First-principles data

At the DFT-HSE06 level, CuAuHg₂ (P4/mmm, tetragonal) shows a theoretical E_gap of 0.00 eV. According to r2SCAN+SOC, VNb5N3 (Cm) has a theoretical E_gap of 0.00 eV. According to DFT-HSE06, ordered CdS₀.₅Te₀.₅ (P4̄m2, tetragonal) (+3.6% [100] uniaxial strain) has a theoretical E_gap of 1.31 eV. According to HSE06+D3(BJ), ordered In₀.₇₅Ga₀.₂₅Te₀.₅Se₀.₂₅S₀.₂₅ (Cm, monoclinic) (strained +4.5% in shear between [001] and [010]) has a theoretical E_gap of 1.12 eV. According to evGW@r2SCAN, GaN (P4₂/mnm, tetragonal) (at 4 gigapascals) has a theoretical E_gap of 3.66 eV. In experiments on GaN (2H, P63mc) at ambient pressure, the band gap is 3.4 eV. At the DFT-HSE06 level, CdSe (R3m) shows a theoretical E_gap of 1.52 eV. In the lab, CdSe (α, P63mc) shows a band gap of 1.74 eV (298 K). According to DFT-HSE06, RhYTe (F4̄3m, cubic) ((111) plane strained biaxially by -1.6%) has a theoretical E_gap of 0.89 eV. According to PBEsol+DMFT, NbPt (Pmma) (+0.8% uniaxial strain along [001]) has a theoretical E_gap of 0.00 eV. In experiments on unstrained NbPt (phase not stated), the band gap is 0 eV (a metal, no gap). According to HSE12s, Mo₃B₄ (Immm, orthorhombic) has a theoretical E_gap of 0.00 eV. At the DFT-PBEsol level, Mo₂ZrCN₂ (I4mm, tetragonal) shows a theoretical E_gap of 0.00 eV. According to DFT-r2SCAN, ordered K₀.₅Rb₀.₅AlTe₂ (P2/m, monoclinic) has a theoretical E_gap of 2.08 eV. According to DD-PBE0, IBr (P2₁/c, monoclinic) has a theoretical E_gap of 1.95 eV. According to SG4, AlIn₂P₂As (P3̄m1, trigonal) has a theoretical E_gap of 0.00 eV. At the CAM-B3LYP level, AlInZn₃Se₅S (R3, rhombohedral) shows a theoretical E_gap of 5.03 eV. According to DFT-HSE06, K2NiF4-type ZnRb₂F₄ has a theoretical E_gap of 6.72 eV. At the HISS level, orthorhombic BeSiN2 (Pna21) shows a theoretical E_gap of 7.30 eV. At the AM05 level, ZnNi₅Se (P4/mmm, tetragonal) shows a theoretical E_gap of 0.00 eV. According to HISS, AlTi₄ (I4/m, tetragonal) (fixed Zr₄Al cell) has a theoretical E_gap of 0.00 eV. At the DFT-HSE06 level, SnCdPb₂Se₄ (P2/m, monoclinic) shows a theoretical E_gap of 0.00 eV. At the DFT-r2SCAN level, Li₃PSe₄ (P4̄3m, cubic) (fixed Li₃PS₄ cell) shows a theoretical E_gap of 2.12 eV. According to DFT-HSE06, ordered Ga₀.₄In₀.₆As₀.₆Sb₀.₄ (Imm2, orthorhombic) has a theoretical E_gap of 0.18 eV. At the DFT-r2SCAN level, SnO (P2₁3, cubic) shows a theoretical E_gap of 2.49 eV. In the lab, SnO (P4/nmm) shows a band gap of 0.7 eV (indirect, approximate). According to DFT-r2SCAN, Hf₂NaN₃ (P3̄m1, trigonal) ((0001) plane strained biaxially by -0.5%) has a theoretical E_gap of 2.30 eV. At the DFT-HSE06 level, InScSb₂S₆ (R3m, rhombohedral) ((0001)-plane biaxial strain: +3%, cell clamped out of plane) shows a theoretical E_gap of 1.12 eV.